Computed values

Calculations on a germanium-for-silicon substitution (GeSi) (site 2 of 3) in monoclinic silicon carbide (space group C2) (site fraction 1/15) with r²SCAN (remark: doubtful: the cells may differ in a second way, such as a distortion that only some of them made, so their differences needn't come from the stated change) yield an energy of substitution of 0.91 eV. With HSE, we obtain for a phosphorus-for-germanium substitution (PGe) (site 1 of 6) in monoclinic Ge3SiSn (space group Cm) (site fraction 1/18) (remark: doubtful: it includes the strain energy of another functional's geometry) an energy of substitution of 0.69 eV. Calculations on As substituting for O in anatase TiO2 (space group I41/amd) (1 in 20) with r²SCAN yield an energy of substitution of 7.69 eV. Calculations on an antimony-for-tin substitution (SbSn) in monoclinic S8SnTi2Zr (space group P2/m) (site fraction 1/4) with TM (remark: doubtful: it includes the strain energy of another functional's geometry) yield an energy of substitution of 0.68 eV. Calculations on a magnesium-for-gold substitution (MgAu) in orthorhombic AuCaSeTe2Y (space group Cmcm) (site fraction 1/6) with PET-OMat-S (machine-learned potential) yield an energy of substitution of -1.01 eV. Calculations on Pb substituting for Ga (site 2 of 4) in In2Ga4P5As (space group P3m1) (1 in 16) with PET-OMat-S (machine-learned potential) yield an energy of substitution of 1.52 eV. Calculations on Ir substituting for Pb in pyrite-type PbO2 (space group Pa-3) (1 in 8) with GGA-PBEsol yield an energy of substitution of 0.17 eV. With GGA-PBEsol, we obtain for a nitrogen-for-oxygen substitution (NO) (site 2 of 3) in monoclinic Ba2Ir3O8 (space group C2/m) (site fraction 1/16) an energy of substitution of 2.42 eV.